| formula | space group | method | result |
|---|---|---|---|
| Al3 Au1 Sc2 | R-3m | r²SCAN | imaginary part of the interband dielectric function at 0.5 eV 60; imaginary part of the interband dielectric function at 0.75 eV 39; imaginary part of the interband dielectric function at 1 eV 27; imaginary part of the interband dielectric function at 1.25 eV 20; imaginary part of the interband dielectric function at 1.5 eV 19; imaginary part of the interband dielectric function at 2 eV 17 |
| Cu3 Pt1 Ti2 | Fddd | r²SCAN | maximum ρλ over the transport axes 33.8 ×10⁻¹⁶ Ω m² |
| C1 Er2 Fe2 Si2 | C2/m | r²SCAN | maximum ρλ over the transport axes 66.1 ×10⁻¹⁶ Ω m² |
| As1 Au7 Ba2 | P-4m2 | HSE | calculated bandgap 0.00 eV |